free-standing ZrO2 slab (parent phase: tetragonal P42/nmc, orientation: (100), cation layers: 16), hkl relative to a 3.6 Å × 3.6 Å × 5.2 Å cell, unpassivated
functional: one-shot HSE06 on r²SCAN+rVV10 orbitals and geometries
remark: not checked against measurements
surface formation energy (mean of both faces): 1.3 J/m^2
relative energy ΔE referenced to monoclinic P21/c bulk: 280.6 meV per cation
bulk energy of the parent phase with respect to monoclinic P21/c bulk: 96.6 meV per cation

slab model of the monoclinic HfO2 (011) surface (P21/c, free-standing, 8 cation layers), clean film held at -1.5% biaxial lattice strain
functional: LDA on r²SCAN+rVV10 geometries
remark: not checked against measurements
surface formation energy (mean of both faces, relative to the equally strained crystal): 1.9 J/m^2
energy relative to the unstrained bulk monoclinic (P21/c) phase: 542.0 meV per cation
relative energy of the identically strained bulk counterpart (unstrained monoclinic P21/c bulk taken as zero): 1.2 meV per cation
absolute value of the vacuum-level discontinuity across the film: 0.00 eV

slab model of the monoclinic Hf0.5Zr0.5O2 (-111) surface (P21/c, free-standing, 5 cation layers), alternating Hf/Zr planes, under +3% in-plane biaxial strain, no adsorbates
functional: r²SCAN on r²SCAN+rVV10 geometries
remark: not checked against measurements
surface formation energy (mean of both faces, relative to the equally strained crystal): 1.3 J/m^2
energy relative to the unstrained bulk monoclinic (P21/c) phase: 443.1 meV per cation
relative energy of the identically strained bulk counterpart (unstrained monoclinic P21/c bulk taken as zero): 60.2 meV per cation
absolute value of the vacuum-level discontinuity across the film: 0.01 eV